Calculations on the gas-phase reaction Ru(acac)3 → Ru(acac)2(CH3) + CH3C(O)CHCO (acac: acetylacetonate) with r²SCAN+rVV10//ωB97M-V (remark: the same calculation in ωB97M-V missed its lab check on main-group barriers; the saddle lies below the separated products; a bond opens before this saddle, over an unknown barrier) yield an activation enthalpy at 298 K (one step) of 204.5 kJ mol⁻¹. With optB88-vdW//rev-vdW-DF2, we obtain for the reaction Mo(acac)* + O* → Mo(CH3C(O)CHC(CH2)O)* + OH* on Mo(111) (acac: acetylacetonate) (remark: the same calculation in rev-vdW-DF2 missed its lab check) an activation energy relative to the separately adsorbed reactants of 0.82 eV. Calculations on (O2)_i in amorphous In–Ga–Zn–O (In:Ga:Zn = 1:1:4) (charge -1, as a superoxide ion, with O bonded to Zn at 2.16 Å, In at 2.41 Å, and O bonded to Zn at 2.01 Å) with r²SCAN (remark: a learned potential made the glass) yield a bond distance R_O–O of 1.322 Å, a highest defect-mode frequency in the harmonic, fixed-host approximation of 1182 1/cm and an average partial charge of that oxygen from Bader analysis of -0.39 e. Calculations on the reaction Al(iPr-amd)I* → Al(iPr-amd)* + I* on Al-terminated θ-CuAl2(001) (iPr-amd: N,N'-diisopropylacetamidinate) with harmonic transition-state theory on rev-vdW-DF2 (remark: this method missed its lab check on barriers) yield a log10 of the forward rate constant in s⁻¹ at 200 °C of 9.1, a log10 of the forward rate constant in s⁻¹ at 300 °C of 9.7, a log10 of the forward rate constant in s⁻¹ at 400 °C of 10.2 and a log10 of the backward rate constant in site⁻¹ s⁻¹ at 300 °C and unit coverages of 11.0.